Computed values

dimerized Si(100)-(2×1) slab with one Si–NH2 and one Si–H bond per dimer (all Si–NH2 on the same side of the row), band of the rock of NH2 bonded to Si (the higher in wavenumber of 2 such; one mode per cell) at the reacting site after the step N-H* + MoO2Cl2 → N-MoO2Cl* + HCl, in-plane cell area of 1.2 nm² by GGA-PBEsol (remark: not checked against measurements; the product may have lower forms) -> IR band intensity per simulation cell (electric field along the surface normal) 0.1 km/mol
amorphous SiO2 with 4.1 OH per nm², band of the symmetric N-C stretch of CH3 bonded to N (mixed with the rock of CH3 bonded to N; 2 modes per cell) at the reacting site before the step O-H* + O-Hf(C5H5)(NMe2)2* → (O)2Hf(C5H5)(NMe2)* + HNMe2 (earlier: HfCp(NMe2)3 binds at O-H and loses NMe2 as HNMe2), 1.5 nm² cell by r²SCAN+rVV10 (remark: not checked against measurements; one small patch, and a learned potential made the glass) -> IR band intensity per simulation cell (electric field along the surface normal) 30 km/mol